{"compound": "clean In0.5Ga0.5As(110) slab", "system": "P atom (bonded to 3 H, and to Ga of the surface) of intact adsorbed PH3, coverage 0.69 per nm²", "method": "HSE06 ΔSCF on r2SCAN+rVV10 geometries", "remark": "its lab check passed, but had no case like this; the alloy is an ordered stand-in", "core-level P 2p3/2 binding energy (from the vacuum level of the adsorbate-free surface, calibrated to one measured line) [eV]": 136.26}
{"compound": "amorphous Al2O3 with 7.2 OH per nm²", "system": "P atom (bonded to 3 O and C) of intact adsorbed BuPO3H2, coverage 0.45 per nm²", "method": "r2SCAN ΔSCF on r2SCAN+rVV10 geometries", "remark": "its lab check passed, but had no case like this; one small patch, and a learned potential made the glass; the surface is metastable, as it has a lower form", "core-level P 2p3/2 binding energy (from the vacuum level of the adsorbate-free surface, calibrated to one measured line) [eV]": 139.19}